Experiment gives unstrained GeO2 (rutile, P42/mnm) a band gap of 4.68 eV.
Q: What does GW (G₀W₀@PBE) give for tetragonal GeO2 (+1.5% biaxial strain in the (001) plane)?
A: The calculated band gap is 2.90 eV.

Task: estimate the PBE0@PBE result for Mg2CdZnO4 (P4mm).
Answer: calculated band gap 2.78 eV

Q: What does DFT-r2SCAN give for Ag2S6TeV3 (P-62m, hexagonal) (-2.4% uniaxial strain along [1-100])?
A: The calculated band gap is 0.00 eV.

Q: What does HSEsol give for a nanosheet of OSn?
A: The calculated band gap is 3.29 eV.